First-principles data

crystal & symmetry & system & method & remark & result \\
\hline
monoclinic HfO2 & P21/c, monoclinic & C–Si complex (CO–SiHf), O site, CN = 3 (Hf), d_avg = 2.08 Å, M = 1 μB (q = +3), 0 μB (q = +2) & HSE06 hybrid DFT & it has rearranged away from the named sites; such values missed their lab check & relaxation energy (charge +3, from the geometry of charge +2) 1.47 eV; Huang Rhys factor (charge +3, from the geometry of charge +2) 36; effective phonon energy (charge +3, along the +3/+2 configuration coordinate) 36 meV; relaxation energy (charge +2, from the geometry of charge +3) 1.39 eV; Huang Rhys factor (charge +2, from the geometry of charge +3) 33; effective phonon energy (charge +2, along the +3/+2 configuration coordinate) 38 meV \\
shorted MIM structure with cobalt-terminated CoAl(001) plates and a (001)-oriented P4mm BaTiO3 insulator & - & 17 cation planes with BaO outermost, CoAl (structure type CsCl) strained to the film's in-plane cell, sharp-interface monodomain model & PBEsol in Quantum ESPRESSO on r2SCAN+rVV10 geometries & not checked against measurements; sensitive to spin; carriers spilled into the film in r2SCAN+rVV10, so barriers and fields reflect a pinned band edge, not the interface & out-of-plane electric field in the film (negative if it opposes the polarization) -1.8 MV/cm \\